tetragonal KBa2GaSe4 (I-42m) was studied in DFT-HSE06, where its calculated electronic band gap equals 2.92 eV. cubic YCo3C (Pm-3m) was studied in DFT-r2SCAN, where its magnetization M equals 0.73 μB per atom. hexagonal Sc5NiBi3 (P63/mcm) was studied in DFT-r2SCAN, where its volume equals 22.4 Å3/atom. BiI3 (P42212) was studied in DFT-PBE, where its ΔHf equals -0.29 eV/atom. Measurements on BiI3 (R-3) find a formation enthalpy of -150 kJ/mol (298 K). trigonal KZn2Sb2 (P-3m1) was studied in DFT-r2SCAN, where its magnetization M equals 0.00 μB per atom. Within DFT-r2SCAN, orthorhombic NaTaO3 (Cmcm) is found to have a calculated minimum direct energy gap of 2.97 eV. When NaTaO3 (perovskite, Pnma) is measured, the band gap is 4.0 eV (powder, solid-state synthesis at 850 °C). orthorhombic NiIrO4 (Cmmm) was studied in r2SCAN+U, where its ΔHf equals -1.00 eV/atom. Within DFT-HSE06, rhombohedral BaZr(BO3)2 (R-3) is found to have a calculated minimum direct energy gap of 6.06 eV.